{"compound": "SrCaIBr3", "space_group": "Pc, No. 7", "method": "r2SCAN", "high-frequency dielectric constant ε_∞": 3.37}